Relaxed structures from a DFT study of Si on Hf's site in HfSiO4 (I41/amd)

They can include metastable forms and reference structures, such as a clean host or a free molecule. Learned potentials proposed many of the starting structures, and made any amorphous part.

A periodic cell (Hf29O120Si31, charge -2), relaxed in HSE06:
180
Lattice="9.8718 3.2906 8.9562 3.2906 -9.8718 -8.9562 -3.2906 9.8718 -8.9562" pbc="T T T"
O 0.054 0.333 -16.574
Si 0.003 1.645 -15.66
O 1.227 -1.714 -15.23
O 1.211 1.626 -14.544
Hf 3.274 1.646 -14.182
O 3.288 -0.429 -13.777
O -0.006 3.727 -13.108
Si 3.294 -1.628 -12.688
Hf -0.004 1.641 -12.699
O 2.085 -4.931 -12.29
O 2.077 1.649 -12.258
O 4.497 1.632 -12.279
O 2.074 -1.591 -11.627
O 4.515 -1.593 -11.626
Si 3.296 -4.873 -11.193
Si 3.294 1.651 -11.194
Hf -0.002 4.93 -11.206
O -0.01 0.432 -10.781
O 6.601 0.427 -10.772
O 6.543 2.836 -10.803
O -0.005 2.857 -10.779
O 3.275 -3.589 -10.214
O 3.342 -5.99 -10.072
O 3.3 0.449 -10.108
O 3.285 2.86 -10.116
Hf 3.293 -1.63 -9.694
Si -0.004 1.643 -9.706
Si 6.59 1.649 -9.705
Hf 3.269 4.939 -9.714
O 1.209 -1.631 -9.29
O 5.378 -1.638 -9.29
O -1.223 4.935 -9.285
O 1.191 4.934 -9.298
O 5.223 4.949 -9.19
O 5.392 -4.9 -8.608
O 1.21 1.639 -8.631
O 5.378 1.648 -8.626
O 7.805 1.666 -8.632
O -1.187 8.199 -8.609
Hf 3.292 -5.017 -8.245
Si 6.584 -1.642 -8.21
Hf 3.294 1.65 -8.211
Si -0.01 4.934 -8.211
Si 6.513 4.933 -8.213
O 3.294 -2.862 -7.819
O 3.302 -0.43 -7.781
O 3.238 3.716 -7.78
O 3.232 6.16 -7.778
O 3.322 -6.889 -7.551
O 6.6 -2.85 -7.13
O 6.577 -0.428 -7.138
O -0.007 3.72 -7.142
O 6.55 3.727 -7.11
O 0.011 6.141 -7.129
O 6.564 6.143 -7.113
Hf 6.57 -4.934 -6.723
Si 3.298 -1.669 -6.732
Hf 0.003 1.643 -6.717
Hf 6.59 1.657 -6.718
Si 3.272 4.937 -6.719
Hf 0.001 8.218 -6.71
O 2.053 -4.875 -6.262
O 4.532 -4.864 -6.259
O 2.09 1.633 -6.315
O 8.651 1.595 -6.279
O 4.51 1.654 -6.309
O 2.08 8.241 -6.295
O 4.503 8.224 -6.304
O 2.086 -1.659 -5.653
O 4.509 -1.667 -5.647
O 8.658 -1.618 -5.648
O 2.071 4.934 -5.632
O 4.488 4.939 -5.644
O 8.654 4.91 -5.607
Si 3.292 -4.927 -5.231
Hf 6.589 -1.648 -5.227
Si 3.297 1.64 -5.235
Si 9.873 1.626 -5.219
Hf -0.002 4.93 -5.215
Hf 6.586 4.936 -5.231
Si 3.296 8.234 -5.223
O 0.039 0.428 -4.858
O 6.596 -6.147 -4.815
O 6.616 -3.72 -4.804
O 6.567 0.43 -4.807
O 0.05 2.855 -4.833
O 6.581 2.854 -4.803
O 0.015 7.022 -4.799
O 6.577 7.014 -4.803
O 9.809 -3.699 -4.189
O 3.323 0.421 -4.169
O 3.294 2.852 -4.158
O 3.288 -3.727 -4.129
O 9.873 0.425 -4.128
O 9.864 2.843 -4.147
O 3.289 7.019 -4.149
O 3.308 9.445 -4.147
Si -0.018 1.633 -3.754
Si 6.604 -4.936 -3.73
Hf 3.3 -1.659 -3.743
Hf 9.877 -1.661 -3.73
Si 6.581 1.641 -3.732
Hf 3.278 4.935 -3.739
Si 6.575 8.226 -3.731
O 1.226 -1.673 -3.341
O 5.375 -1.655 -3.323
O 7.792 -1.626 -3.318
O 5.361 4.931 -3.314
O 7.787 4.939 -3.307
O 1.211 4.966 -3.337
O 5.364 -4.937 -2.678
O 1.232 1.565 -2.719
O 5.371 1.644 -2.654
O 7.793 1.641 -2.657
O 5.364 8.21 -2.654
O 7.789 8.222 -2.657
O 7.792 -4.939 -2.635
Hf 3.288 1.629 -2.26
Hf 9.932 -4.935 -2.198
Si 6.583 -1.641 -2.242
Hf 9.88 1.642 -2.244
Si 6.573 4.936 -2.238
Hf 3.288 8.23 -2.24
O 3.292 -2.868 -1.817
O 9.847 -2.837 -1.84
O 3.32 -0.457 -1.844
O 9.882 -0.425 -1.812
O 3.275 3.713 -1.825
O 3.287 6.142 -1.831
O 6.567 -2.848 -1.163
O 6.581 -0.429 -1.167
O 6.583 3.722 -1.164
O 6.576 6.146 -1.16
O 6.566 10.278 -1.189
O 0.167 -0.479 -1.138
Si 0.3 1.415 -0.85
Si 3.287 4.93 -0.752
Si 3.301 -1.653 -0.746
Si 9.872 -1.647 -0.745
Hf 6.589 1.646 -0.747
Hf 6.577 8.23 -0.745
O 10.908 -4.967 -0.387
O 2.143 1.515 -0.397
O 8.661 1.64 -0.336
O 4.535 1.654 -0.316
O 4.504 8.22 -0.33
O 8.652 -1.651 0.325
O 4.513 -1.638 0.329
O 11.067 -1.633 0.345
O 4.511 4.923 0.311
O 8.657 4.936 0.328
Hf 6.585 -1.649 0.749
Si 3.303 1.619 0.735
Si 9.871 1.641 0.741
Hf 6.578 4.937 0.752
Hf 6.598 11.553 0.763
O 6.582 9.439 1.15
O 6.596 0.432 1.161
O 6.597 2.855 1.164
O 6.577 7.016 1.165
O 3.295 0.423 1.825
O 9.862 0.436 1.822
O 3.255 2.845 1.799
O 9.867 2.856 1.809
Hf 9.886 -1.652 2.24
Si 6.584 1.643 2.241
Si 6.581 8.237 2.234
O 5.368 4.933 2.624
O 7.79 4.938 2.662
O 5.361 1.628 3.3
O 7.794 1.645 3.32
O 7.794 8.229 3.307
Hf 9.878 1.65 3.723
Si 6.563 4.936 3.732
O 9.844 -0.428 4.158
O 6.505 3.697 4.764
Hf 6.58 1.664 5.225
O 8.676 1.689 5.653
O 8.529 4.902 6.064
Si 9.905 1.632 6.713
